The (001) facet of CuSiF6·4H2O [P21/c] (top layer FH2, then FO, from the bulk band edges) was studied in HSE06 hybrid DFT, where its ionization potential equals 8.4 eV.
The (111) facet of SrPdO3 [C2221] (top layer SrO2, then Pd, from the bulk band edges) was studied in HSE06 hybrid DFT, where its ionization potential equals 6.3 eV.
The (100) facet of Cs3NpO4(OH)2·3H2O [C2/c] (top layer half a layer of CsO, then H, from the bulk band edges) was studied in HSE06 hybrid DFT, where its ionization potential equals 6.1 eV.
The (010) facet of Mg3VO4 [Cmmm] (top layer MgVO2, then Mg2O2, from the bulk band edges) was studied in r2SCAN+U, where its ionization potential equals 2.3 eV.
The (100) surface of CuAu-ordered Ga2SbAs [P-4m2] (ending in GaSb over GaAs, from the bulk band edges) was studied in HSE06 hybrid DFT, where its ionization potential equals 5.0 eV.
The (001) facet of Ba2SrIn2O6 [I4/mmm] (top layer O, then Ba, from the bulk band edges) was studied in r2SCAN meta-GGA, where its ionization potential equals 4.2 eV.
Within r2SCAN meta-GGA, the (110) facet of BaSrHf2O6 [I-42m] (top layer O, then Hf2O2, from the bulk band edges) is found to have an ionization potential of 5.9 eV.
Within HSE06 hybrid DFT, the (100) surface of pseudocubic Si3P4 [P-43m] (ending in Si over 2 P, from the bulk band edges) is found to have an ionization potential of 5.3 eV.
Within r2SCAN meta-GGA, the (10-17) surface of NaNbN2 [R-3m] (ending in half a plane of Na over N, from the bulk band edges) is found to have an ionization potential of 3.3 eV.
Within r2SCAN meta-GGA, the (001) facet of Ca3InP3 [Pnma] (top layer Ca, then Ca and P, from the bulk band edges) is found to have an ionization potential of 2.8 eV.
The (001) facet of double perovskite Ca2CoWO6 (top layer Ca2O2, then 2 O, from the bulk band edges) was studied in HSE06 hybrid DFT, where its ionization potential equals 4.8 eV.
Within HSE06 hybrid DFT, the (001) facet of Ba2MgB2S6 [C2/m] (top layer Ba, then 2 S, from the bulk band edges) is found to have an ionization potential of 5.1 eV.
The (001) surface of HoBi2O4Cl [P4/mmm] (ending in half a plane of Cl over Bi, from the bulk band edges) was studied in r2SCAN meta-GGA (remark: 4f levels left out), where its ionization potential equals 6.9 eV.
Within r2SCAN+rVV10, the (100) facet of SO3 (sulfur trioxide) [P21/c] (top layer 2 O, then S, from the bulk band edges) is found to have an ionization potential of 9.7 eV.
Within r2SCAN+rVV10, the (0001) facet of HgGa2Se2 [R-3m] (top layer Hg, then Se, from the bulk band edges) is found to have an ionization potential of 5.6 eV.
The (021) facet of CsDyCdTe3 [Cmcm] (top layer half a layer of Dy, then Te, from the bulk band edges) was studied in r2SCAN+rVV10 (remark: 4f levels left out), where its ionization potential equals 4.0 eV.
Within HSE06 hybrid DFT, the (110) surface of C16H6O8Zn2 [C2/c] (ending in O over O and H, from the bulk band edges) is found to have an ionization potential of 6.7 eV.
The (10-10) facet of Ba12Cl5F19 [P-62m] (top layer F, then Ba, from the bulk band edges) was studied in r2SCAN meta-GGA, where its ionization potential equals 6.5 eV.
Within HSE06 hybrid DFT, the (101) facet of chalcopyrite cadmium silicon arsenide [I-42d] (top layer half a layer of As, then Cd, from the bulk band edges) is found to have an ionization potential of 4.9 eV.
Within HSE06 hybrid DFT, the (101) facet of AgBiF4 [I41/amd] (top layer half a layer of F, then Ag, from the bulk band edges) is found to have an ionization potential of 7.5 eV.
Within HSE06 hybrid DFT, the (10-1) facet of K4Na2Si6O15 [C2/c] (top layer K, then K, Na, O, O, O and Si, from the bulk band edges) is found to have an ionization potential of 4.4 eV.
Within r2SCAN+rVV10, the (100) surface of Ba2As2S5 [Pca21] (ending in S (out of AsS) over As (out of AsS), S, S, Ba2S, As2S, S, Ba2S, S, S, AsS, AsS, S, S, Ba2S, S, As2S, Ba2S, S, S, AsS, AsS and S, from the bulk band edges) is found to have an ionization potential of 5.4 eV.
The (102) facet of BaV3O8 [P-1] (top layer half a layer of O, then O, from the bulk band edges) was studied in HSE06 hybrid DFT, where its ionization potential equals 7.4 eV.
The (100) surface of Ba4Zr3TiO12 [P4/mmm] (ending in Ba4O4 over Zr3TiO8, from the bulk band edges) was studied in HSE06 hybrid DFT, where its ionization potential equals 4.3 eV.
The (0001) facet of LaTiSbO6 [P-31c] (top layer half a layer of La, then 3 O, from the bulk band edges) was studied in HSE06 hybrid DFT, where its ionization potential equals 5.8 eV.
Within HSE06 hybrid DFT, the (010) facet of CdGeAsP [Cc] (top layer P, then Ge, from the bulk band edges) is found to have an ionization potential of 5.3 eV.
Within r2SCAN meta-GGA, the (110) surface of SrLaO2(O2) [Cm] (ending in La over O, from the bulk band edges) is found to have an ionization potential of 2.6 eV.
The (001) facet of post-perovskite CaPtO3 (top layer CaO, then O, from the bulk band edges) was studied in r2SCAN meta-GGA, where its ionization potential equals 4.0 eV.
Within HSE06 hybrid DFT, the (110) facet of BaCa4Cu2N4 [P4/ncc] (top layer half a layer of Ba, then CuN2, from the bulk band edges) is found to have an ionization potential of 2.5 eV.
The (10-12) facet of SrAg2S2 [P-3m1] (top layer S, then Ag, from the bulk band edges) was studied in HSE06 hybrid DFT, where its ionization potential equals 5.4 eV.
The (010) surface of BiInO4 [P2/c] (ending in 2 O over In, from the bulk band edges) was studied in r2SCAN meta-GGA, where its ionization potential equals 7.7 eV.
Within HSE06 hybrid DFT, the (0001) facet of DyCo(CN)6 (dysprosium hexacyanocobaltate) [P63/mmc] (top layer half a layer of Co, then 3 C, from the bulk band edges) (remark: 4f levels left out) is found to have an ionization potential of 8.6 eV.